* the gas-phase dissociation OsS3 → OsS2 + S: r2SCAN-D4//ωB97X-D3(BJ) (remark: not checked against measurements) BDE(0 K) 5.07 eV
* gas-phase dissociation SiMe2(CF3) → SiMe(CF3) + CH3: PBE0-D3(BJ)//ωB97X-D3(BJ) (remark: not checked against measurements) BDE(0 K) 2.86 eV
* scission of a free P2H4 molecule yielding two separate PH2 fragments, parent molecule: diphosphane: r2SCAN-D4//ωB97X-D3(BJ) (remark: not checked against measurements) BDE(0 K) 2.27 eV
* gas-phase dissociation Ge(vinyl) → Ge + C2H3: B2GP-PLYP-D3(BJ)//ωB97X-D3(BJ) (remark: not checked against measurements; an atom's spin-orbit lowering may be too small) BDE(0 K) 3.06 eV
* gas-phase dissociation Y(MeCp)2 → Y(MeCp) + MeCp: ωB97M-V//ωB97X-D3(BJ) (remark: not checked against measurements; a ground state's spin is unsure) BDE(0 K) 4.03 eV
* the gas-phase dissociation TaCl5(PH3) → TaCl5 + PH3: ωB97M-V//ωB97X-D3(BJ) (remark: not checked against measurements) BDE(0 K) 0.61 eV
* removal of one bromine atom from an isolated OsBr3 molecule to leave OsBr2: PBE0-D3(BJ)//ωB97X-D3(BJ) (remark: not checked against measurements) BDE(0 K) 2.75 eV
* gas-phase dissociation MoOCl(NMe2) → MoCl(NMe2) + O: CCSD(T)//ωB97X-D3(BJ) (remark: not checked against measurements; some of this molecule's thresholds have a large triples correction; a ground state's spin is unsure) BDE(0 K) 6.61 eV
* removal of one hydrogen atom from an isolated GeH2(GeH3) molecule to leave GeH(GeH3): r2SCAN-D4//ωB97X-D3(BJ) (remark: not checked against measurements) BDE(0 K) 2.64 eV
* the gas-phase dissociation Ti(C5Me5)(OMe)2 → Ti(C5Me5)(OMe) + OCH3: ωB97M-V//ωB97X-D3(BJ) (remark: not checked against measurements) BDE(0 K) 4.45 eV
* removal of one fluorine atom from an isolated ReF4 molecule to leave ReF3: PBE0-D3(BJ)//ωB97X-D3(BJ) (remark: not checked against measurements) BDE(0 K) 4.67 eV
* the gas-phase dissociation SbHBr → SbH + Br: CCSD(T)//ωB97X-D3(BJ) (remark: not checked against measurements) BDE(0 K) 2.53 eV
* removal of one chlorine atom from an isolated LaCl3(AsH3) molecule to leave LaCl2(AsH3): r2SCAN-D4//ωB97X-D3(BJ) (remark: not checked against measurements) BDE(0 K) 5.41 eV
* gas-phase dissociation MoCpCl2 → MoCl2 + Cp: B2GP-PLYP-D3(BJ)//ωB97X-D3(BJ) (remark: not checked against measurements) BDE(0 K) 3.96 eV
* the gas-phase dissociation Ti(iPr)Cl3 → TiCl3 + iPr: B2GP-PLYP-D3(BJ)//ωB97X-D3(BJ) (remark: not checked against measurements) BDE(0 K) 2.18 eV
* gas-phase dissociation ZrCl3(NEt2) → ZrCl2(NEt2) + Cl: B2GP-PLYP-D3(BJ)//ωB97X-D3(BJ) (remark: not checked against measurements) BDE(0 K) 5.10 eV
* removal of one chlorine atom from an isolated PCl2(NCO) molecule to leave PCl(NCO): CCSD(T)//ωB97X-D3(BJ) (remark: not checked against measurements) BDE(0 K) 3.25 eV
* gas-phase dissociation HfEtCl2 → HfCl2 + C2H5: r2SCAN-D4//ωB97X-D3(BJ) (remark: not checked against measurements) BDE(0 K) 2.94 eV
* removal of one oxygen atom from an isolated TeO(OH)2 molecule to leave Te(OH)2: ωB97M-V//ωB97X-D3(BJ) (remark: not checked against measurements) BDE(0 K) 4.03 eV
* removal of one chlorine atom from an isolated HfCl3(NiPr2) molecule to leave HfCl2(NiPr2): B2GP-PLYP-D3(BJ)//ωB97X-D3(BJ) (remark: not checked against measurements) BDE(0 K) 5.45 eV
* the gas-phase dissociation CH2Br → CHBr + H: r2SCAN-D4//ωB97X-D3(BJ) (remark: not checked against measurements; a ground state's spin is unsure) BDE(0 K) 4.42 eV
* the gas-phase dissociation GaCl2(SMe) → GaCl(SMe) + Cl: CCSD(T)//ωB97X-D3(BJ) (remark: not checked against measurements) BDE(0 K) 4.26 eV
* gas-phase dissociation EtOH → OEt + H, parent molecule: ethanol: r2SCAN-D4//ωB97X-D3(BJ) (remark: not checked against measurements; a structure keeps a stray imaginary mode) BDE(0 K) 4.12 eV
* removal of one hydrogen atom from an isolated SiHCl2 molecule to leave SiCl2: ωB97M-V//ωB97X-D3(BJ) (remark: not checked against measurements) BDE(0 K) 1.84 eV